Calculated properties

crystal  space group  case  method  remark  result
Ta3TiC4  R-3m  -  optPBE-vdW  -  density of states within about 0.2 eV of the Fermi level 0.306 states/eV per atom
Ta4RhCo  P4/mcc  (101) surface, 3.9 Å film  DFT-r2SCAN  -  density of states within about 0.2 eV of the Fermi level 0.899 states/eV per atom
ScPt5Zn4  P4/mmm  (110) surface, 6.1 Å film  DFT-HSE06  doubtful  density of states within about 0.2 eV of the Fermi level 0.284 states/eV per atom
Ba6NiAu  P-31c  (11-20) surface, 7.7 Å film  MS1  -  density of states within about 0.2 eV of the Fermi level 0.985 states/eV per atom
EuAl2Ge2  P-3m1  (11-20) surface, 4.2 Å film  DFT-PBEsol  doubtful  density of states within about 0.2 eV of the Fermi level 1.093 states/eV per atom
YMoO3  Pnma  (100) surface, 11.8 Å film  DFT-PBEsol  not the ground state; doubtful: the cells may be in different spin or electronic states, so their differences needn't come from the stated change  density of states within about 0.2 eV of the Fermi level 0.519 states/eV per atom; largest spin moment on one atom 0.000 μB
Fe3Co2Ni  P3m1  (11-20) surface, 3.7 Å film  DFT-r2SCAN  not the ground state  density of states within about 0.2 eV of the Fermi level 0.676 states/eV per atom; spin polarisation near the Fermi level -58.21 %; largest spin moment on one atom 3.187 μB
BaBi5  Immm  (100) surface, 7.6 Å film  DFT-HSE06  -  density of states within about 0.2 eV of the Fermi level 0.592 states/eV per atom